Computed values

Within hybrid DFT (HSE06), the neutral lithium interstitial (Li_i) in orthorhombic S8SnTaW2 (Imm2) (24 atoms/cell) (remark: doubtful: the cells may differ in a second way, such as a distortion that only some of them made, so their differences needn't come from the stated change) is found to have a DOS near E_F (about ±0.4 eV) of 0.177 states/eV per atom.
Iridium replacing aluminum (Ir_Al) in FeSi-type AlPt (1 out of 32) was studied in MS-PBEl (remark: doubtful: it includes the strain energy of another functional's geometry), where its substitutional energy equals 3.50 eV.